Calculated properties

We ran r2SCAN on Na2Nb2SeS3 [P3m1] and found that its electron density of states mass is 2.2 m_e, its effective density of conduction states at 300 K is 8e+19 per cm³, its distance to the next conduction band is 0.52 eV, its hole mass is 0.68 m_e, its hole density of states mass is 0.68 m_e and its effective density of valence states at 300 K is 1.4e+19 per cm³.

We ran r2SCAN+rVV10 on C17H20O2 [P-1] and found that its electron density of states mass is 10 m_e, its effective density of conduction states at 300 K is 8.5e+20 per cm³, its distance to the next conduction band is 0.16 eV, its hole mass is 5.5 m_e, its hole density of states mass is 6.4 m_e and its effective density of valence states at 300 K is 4.1e+20 per cm³.

We ran r2SCAN on Ba2InAlO5 [Imma] and found that its electron density of states mass is 0.31 m_e, its effective density of conduction states at 300 K is 4.4e+18 per cm³, its distance to the next conduction band is 1.46 eV, its hole mass is 0.73 m_e, its hole density of states mass is 1.9 m_e and its effective density of valence states at 300 K is 6.8e+19 per cm³.

We ran r2SCAN+rVV10 on LiTlPo [P4/nmm] and found that its electron density of states mass is 0.90 m_e, its effective density of conduction states at 300 K is 2.1e+19 per cm³, its distance to the next conduction band is 0.62 eV, its hole mass is 0.36 m_e, its hole density of states mass is 1.1 m_e and its effective density of valence states at 300 K is 3e+19 per cm³.